DFT results

DFT-r2SCAN gives monoclinic ordered SrSn₀.₅Ge₀.₅ in P2₁/m, #11 a nearest-neighbour Sn–Ge distance of 2.80 angstrom and a nearest-neighbour Sr–Ge distance of 3.33 angstrom.